Computed values

We ran HSE06 on In4AlPAs4 (space group Imm2) and found that its theoretical smallest direct gap is 0.871 eV and its hole mass (harmonic mean over directions) is 0.134 m_e.
We ran r²SCAN on HfInSn (space group Cmcm, No. 63) and found that its density is 10.25 g/cm³, its mean distance to the nearest neighbour is 2.956 Å, its lattice constant a is 4.153 Å, its lattice constant b is 15.38 Å, its lattice constant c is 4.178 Å and its mean distance from the Hf site to its 12 nearest neighbours is 3.182 Å.
When RbMg4Sb3 (space group P4/mmm, No. 123) (at 2 GPa) is calculated with PET-MAD-S 1.6+D3(BJ) (machine-learned potential), the lowest optical phonon at the zone centre (negative if imaginary) is 65.53 cm⁻¹.
We ran r²SCAN on α-zinc pyrovanadate (-1.5% uniaxial strain along [001], other dimensions held) and found that its mean distance to the nearest neighbour is 1.738 Å, its shortest distance from Zn to its first shell of neighbours is 1.934 Å and its longest distance from Zn to its first shell of neighbours is 2.072 Å.